DFT-HSE06 predicts that BiScO3 (R3c, rhombohedral) has a calculated minimum direct energy gap of 4.49 eV, a density of 7.19 g/cm^3 and an energy relative to the most stable decomposition products of 37 meV/atom.
DFT-r2SCAN predicts that PbLaBi3Si3O13 (P63) (temperature: 300) has a phonon thermal conductivity along the c axis at 300 K from r2SCAN Boltzmann transport calculations of 0.88 W/m·K.